Q: What does transition-state theory on rev-vdW-DF2//r2SCAN+rVV10 (no better than guessing on published processes) give for the initial uptake of bis(ethylcyclopentadienyl)ruthenium after the inhibitor ethanol (100 Pa; a full layer wherever it stays) on TiN(100) (bare) vs. a-Si3N4 (NH2: 4.3 nm⁻², NH: 4.3 nm⁻²) (precursor at 10 Pa) (remark: this method missed its lab check on sticking probabilities; first steps on ideal surfaces, not a film's selectivity; one patch of a glass that a learned potential made; the slab has a lower form; this approach missed its lab check on selectivity; uptake on Si3N4 is rough; uptake on TiN(100) is rough)?
A: The log₁₀ of the uptake-rate ratio of TiN(100) to Si3N4 at 150 °C is -4.1, the log₁₀ of the uptake-rate ratio of TiN(100) to Si3N4 at 250 °C is -3.2 and the log₁₀ of the uptake-rate ratio of TiN(100) to Si3N4 at 350 °C is -2.6.